r2SCAN meta-GGA gives a neutral Zn interstitial in MgZnO2 in Pmc21 (32-atom cell, from the pure elements) a formation energy of 4.38 eV.
r2SCAN+SOC predicts that a neutral interstitial nitrogen atom in orthorhombic Pt₂Pd₅Al in Pbam, no. 55 (32-atom cell, μ_i = μ_i(pure element)) (remark: doubtful: it includes the strain energy of another functional's geometry) has a formation energy of 1.92 eV.
MS0 predicts that neutral antisite antimony on the indium sublattice (next to 1 As, 2 P and 1 Sb) in orthorhombic In₈P₆AsSb in Amm2, no. 38 (32-atom cell, μ_i = μ_i(pure element)) (remark: doubtful: it includes the strain energy of another functional's geometry) has a formation energy of 2.12 eV.
SevenNet-0 (machine-learned potential) predicts that a neutral interstitial oxygen atom in trigonal In₂AlAs₃ in P3̄m1, no. 164 (24-atom cell, μ_i = μ_i(pure element)) has a formation energy of -2.30 eV.
MS0 gives a neutral Sb vacancy (site 1 of 5) in Bi5Sb7 in Cm (36-atom cell, Bi-rich) (remark: doubtful: it includes the strain energy of another functional's geometry) a formation energy of 1.37 eV.
r2SCAN+rVV10 predicts that a neutral Pd-on-Al antisite in RhPdNiAl in F-43m (32-atom cell, from the pure elements) (remark: doubtful: it includes the strain energy of another functional's geometry) has a formation energy of 2.38 eV.
r2SCAN+SOC predicts that a neutral tantalum vacancy (site 2 of 3) in tetragonal TiTa₃Mo₄ in P4/mmm, no. 123 (32-atom cell, μ_i = μ_i(pure element)) (remark: doubtful: it includes the strain energy of another functional's geometry) has a formation energy of 4.45 eV.
MACE-MPA-0 (machine-learned potential) gives a neutral H interstitial in MgZn6O7 in Cm (28-atom cell, from the pure elements) a formation energy of 0.92 eV.
DFT (PBEsol) gives a neutral carbon vacancy in orthorhombic TiW₄CN₄ in Amm2, no. 38 (50-atom cell, μ_i = μ_i(pure element)) a formation energy of 2.48 eV.
MACE-MPA-0 (machine-learned potential) predicts that a neutral aluminum vacancy (site 2 of 5) in monoclinic Ga₂Al₅As₇ in Cm, no. 8 (42-atom cell, μ_i = μ_i(pure element)) has a formation energy of 3.05 eV.
DFT (PBEsol) predicts that a neutral interstitial lithium atom in trigonal KNaTeBr₆ in P312, no. 149 (27-atom cell, μ_i = μ_i(pure element)) has a formation energy of -1.38 eV.
r2SCAN+D3(BJ) gives a neutral N vacancy (site 2 of 2) in Al2NP in P3m1 (32-atom cell, from the pure elements) a formation energy of 4.58 eV.
r2SCAN+SOC predicts that a neutral indium vacancy in triclinic InGa₃AlP₅ in P1, no. 1 (40-atom cell, μ_i = μ_i(pure element)) (remark: doubtful: it includes the strain energy of another functional's geometry) has a formation energy of 4.38 eV.
r2SCAN+SOC predicts that a neutral Al-on-Ga antisite in Sr2GaAl7 in P-4m2 (40-atom cell, from the pure elements) has a formation energy of 0.21 eV.
PET-OMat-S+D3(BJ) (machine-learned potential) gives a neutral hydrogen vacancy in rhombohedral YHBr₂ in R3m, no. 160 (28-atom cell, μ_i = μ_i(pure element)) a formation energy of 1.23 eV.
r2SCAN meta-GGA gives a neutral V-on-Ta antisite in TaVAl in Imma (36-atom cell, from the pure elements) a formation energy of 0.82 eV.
HSE06 hybrid DFT gives a neutral selenium vacancy in monoclinic Pb₄S₂SeTe in Pm, no. 6 (32-atom cell, μ_i = μ_i(pure element)) (remark: doubtful: it includes the strain energy of another functional's geometry) a formation energy of 2.43 eV.
MACE-MPA-0 (machine-learned potential) gives a neutral silicon vacancy (site 2 of 2) in monoclinic Ge₄Si in Cm, no. 8 (Ge-rich environment, 50 atoms per supercell) a formation energy of 1.83 eV.
vdW-DF-C09 predicts that a neutral strontium vacancy (14-fold site) in rhombohedral Sr₃Ag₂ in R3̄, no. 148 (Ag-rich environment, 30 atoms per supercell) (remark: doubtful: it includes the strain energy of another functional's geometry) has a formation energy of 1.70 eV.
SevenNet-0 (machine-learned potential) gives a neutral carbon vacancy in orthorhombic Ti₆CO₂ in Pnnm, no. 58 (36-atom cell, μ_i = μ_i(pure element)) a formation energy of 2.29 eV.
DFT (PBEsol) gives a neutral nickel vacancy (site 3 of 3) in tetragonal ZrNi₅Al₄ in P4/mmm, no. 123 (40-atom cell, μ_i = μ_i(pure element)) a formation energy of 1.34 eV.
SevenNet-0 (machine-learned potential) gives neutral antisite aluminum on the arsenic sublattice (next to 3 Al and 1 Ga) in monoclinic Ga₃Al₂P₂As₃ in Cm, no. 8 (30-atom cell, μ_i = μ_i(pure element)) a formation energy of 2.20 eV.
PBEsol+D3(BJ) predicts that a neutral In vacancy in InGa2Al3P6 in P3m1 (48-atom cell, from the pure elements) (remark: doubtful: it includes the strain energy of another functional's geometry) has a formation energy of 3.78 eV.
optB88-vdW predicts that a neutral interstitial hydrogen atom in tetragonal VWIr₂ in P4/mmm, no. 123 (32-atom cell, μ_i = μ_i(pure element)) (remark: doubtful: it includes the strain energy of another functional's geometry) has a formation energy of 0.35 eV.
DFT (PBEsol) gives a neutral germanium vacancy in hexagonal Hf₅Ge₃N in P6₃/mcm, no. 193 (36-atom cell, μ_i = μ_i(pure element)) a formation energy of 3.66 eV.
DFT (PBEsol) predicts that a neutral phosphorus vacancy in rhombohedral Y₂InP in R3̄m, no. 166 (28-atom cell, μ_i = μ_i(pure element)) has a formation energy of 3.83 eV.
r2SCAN meta-GGA gives a neutral Ag vacancy in AgCu9 in Cmmm (50-atom cell, Cu-rich) a formation energy of 1.39 eV.
DFT (PBEsol) gives neutral antisite silicon on the cobalt sublattice in tetragonal Sr₂RuCoSi₂ in P4̄m2, no. 115 (24-atom cell, μ_i = μ_i(pure element)) a formation energy of 1.07 eV.
DFT-LDA gives neutral antisite antimony on the phosphorus sublattice in rhombohedral Al₄PSb₃ in R3m, no. 160 (32-atom cell, μ_i = μ_i(pure element)) (remark: doubtful: it includes the strain energy of another functional's geometry) a formation energy of 0.29 eV.
TM gives a neutral interstitial carbon atom in tetragonal TiNbZn₂ in P4/mmm, no. 123 (32-atom cell, μ_i = μ_i(pure element)) (remark: doubtful: it includes the strain energy of another functional's geometry) a formation energy of -0.20 eV.
SCAN predicts that a neutral indium vacancy (site 1 of 4) in triclinic In₄Al₃P₆As in P1, no. 1 (28-atom cell, μ_i = μ_i(pure element)) (remark: doubtful: it includes the strain energy of another functional's geometry) has a formation energy of 4.79 eV.
r2SCAN meta-GGA gives a neutral interstitial helium atom in rhombohedral CaBi₂SnO₆ in R3, no. 146 (40-atom cell, μ_i = μ_i(pure element)) a formation energy of 0.80 eV.